DFT results

Within r2SCAN+rVV10, 1H-WSe2 monolayer, free-standing, with two side-by-side Se vacancies in the upper Se plane and one Ag atom (initial adsorption site, atom arriving from below) is found to have a Bader charge of Ag of 0.45 e, a Hirshfeld moment of Ag of 0.01 μB, a net spin moment of 1 μB and a shortest Ag-Se distance of 2.69 Å. single Ag atom on a freestanding h-BN sheet, one layer thick, with a divacancy (at its landing site) was studied in r2SCAN+rVV10, where its Bader charge of Ag equals 0.24 e, its Hirshfeld moment of Ag equals 0.16 μB, its net spin moment equals 1 μB, its shortest Ag-N distance equals 2.06 Å and its shortest Ag-B distance equals 2.08 Å. Within r2SCAN, a silver dopant on a silicon site (AgSi) in tantalum disilicide (TaSi2) (P6_222, #180) is found to have a Bader charge of Ag of -0.54 e, a magnetic moment of Ag of 0.0 μB, a relaxation volume of 7.0 Å³, a shortest Ag-Si distance of 2.57 Å and a shortest Ag-Ta distance of 2.71 Å. Ag migration by the vacancy mechanism in Ta2C (P-3m1) (on Ta's site, paired with a vacancy of Ta) was studied in r2SCAN, where its Bader charge of Ag (at the transition state) equals -0.52 e, its magnetic moment of Ag (at the transition state) equals 0.0 μB, its relaxation volume (at the transition state) equals -2.2 Å³, its shortest Ag-C distance (at the transition state) equals 2.42 Å and its shortest Ag-Ta distance (at the transition state) equals 2.90 Å. Within r2SCAN, silver diffusing by the vacancy mechanism in moly disilicide (MoSi2) (I4/mmm, #139) (substituting for Si, as a complex with a vacant Si site) is found to have a Bader charge of Ag (in the lowest state) of -0.29 e, a magnetic moment of Ag (in the lowest state) of 0.0 μB, a relaxation volume (in the lowest state) of 4.8 Å³, a shortest Ag-Si distance (in the lowest state) of 2.52 Å and a shortest Ag-Mo distance (in the lowest state) of 2.67 Å. Ag migration by the vacancy mechanism in ZrN (Fm-3m) (on N's site, paired with a vacancy of N) was studied in r2SCAN, where its Bader charge of Ag (at the transition state) equals -1.10 e, its magnetic moment of Ag (at the transition state) equals 0.0 μB, its relaxation volume (at the transition state) equals 23.6 Å³, its shortest Ag-N distance (at the transition state) equals 2.17 Å and its shortest Ag-Zr distance (at the transition state) equals 2.52 Å. Within r2SCAN, Ag substituting for Ta in amorphous Ru50Ta50 (site-averaged) (remark: a learned potential made the glass) is found to have a Bader charge of Ag of -0.39 e, a Bader volume of Ag of 16.6 Å³, a magnetic moment of Ag of 0.0 μB and a distance from Ag to its nearest atom of 2.67 Å. Ag migration by the vacancy mechanism in Nb2N (P-31m) (on Nb's site, paired with a vacancy of Nb) was studied in r2SCAN, where its Bader charge of Ag (at the transition state) equals -0.36 e, its magnetic moment of Ag (at the transition state) equals 0.0 μB, its relaxation volume (at the transition state) equals 0.7 Å³, its shortest Ag-N distance (at the transition state) equals 2.33 Å and its shortest Ag-Nb distance (at the transition state) equals 2.74 Å.